Si2CGe [Pmn2_1] / PET-MAD-S 1.6 (machine-learned potential) / cell volume per atom: 14.8 Å³/atom
TiTaAl2 [P4/mmm] / PBE / cell volume per atom: 16.4 Å³/atom